First-principles data

hydroxylated anatase TiO2 (001) facet with 4.7 singly coordinated OH groups per nm², surface Ti atom (bonded to 5 O, and to N of the adsorbate; 1.5 Å below the adsorbate-free surface's top heavy atom; one of 2 alike) beside the adsorbed product of the step O-H* + Zr(NMe2)4 → O-Zr(NMe2)3* + HNMe2, adsorbate coverage of 0.78 per nm² by PBEsol ΔSCF on r2SCAN+rVV10 geometries (remark: its lab check passed, but had no case like this; the real surface's full reconstruction is left out; its calibration, in a metal, may not carry over; the product may have lower forms; less sure, as electrons probably drifted into a level that the hole pulls down; less sure for a transition metal in a compound) -> Ti 2p3/2 core-level binding energy (CLBE, from the surface's pre-adsorption vacuum level, aligned to one measured peak) 462.71 eV